First-principles data

* CrNi7Y7LiF40 (P1): r2SCAN+U shear modulus 33 GPa, Young's modulus 82 GPa
* YPd4Cu6Au2 intermetallic (Immm), (001) surface: RPBE (remark: on the YPd2Au2 side of (001), C next to Pd, O to Pd and Y) barrier to splitting adsorbed CO2 in RPBE 1.41 eV, barrier to splitting gaseous CO2 in RPBE 0.88 eV, transition-state energy for splitting CO2 in RPBE 0.88 eV